First-principles data

Calculations on monoclinic Ga3AlLa4 [No. 8] with MACE-MPA-0 (machine-learned potential) yield a volume of 28.3 Å³/atom.